Simulation summary

r²SCAN run on magnesium fluoride (MgF₂) (space group P4₂/mnm, tetragonal), rutile structure, shear on the (010) plane in the [001] direction, remaining stresses relaxed to zero finished: minimum eigenvalue of the acoustic tensor at 31.5% shear strain = 14.9 GPa